Calculations on 6H-SiC (P63mc, hexagonal) (started as P63mc) with DFT-PBEsol yield a total energy with respect to the R3m structure of -0.37 meV/atom.